DFT results

- Mg on Ga's site with added H near the interface of amorphous SiO2 on amorphous InGaZnO4 (model 2), 3.9 Å into the amorphous InGaZnO4 from interface 1: HISS (remark: one site in one model; the same calculation in HSE06 missed its lab check) transition level above valence band of amorphous InGaZnO4 (+2/0) 1.50 eV